When interstitial Cl in a stack of monoclinic HfO2(001) between Ti3AlC(001) electrodes (1.9 Å from the electrode's outer plane at interface 1, 7.5×10¹³ per cm²) is calculated with DFT-PBEsol (remark: one site in one model), the number of electrons transferred from the defect to the electrode (Bader) is -0.61 and the net Bader charge of the Cl atom is -0.90 e.

We ran DFT (r2SCAN) on La replacing Zr in the TiN(001) / a-ZrO2 / TiN(001) stack with 5.2 O atoms per nm² in excess (d = 2.7 Å from the electrode's outermost plane, interface 1, 1 N + 6 O coordination, 8.6×10¹³ cm^-2) (remark: one site in one model) and found that its number of electrons transferred from the defect to the electrode (Bader) is -0.36, its nearest-neighbour distance of the La atom (La–O) is 2.310 Å and its net Bader charge of the La atom is 2.13 e.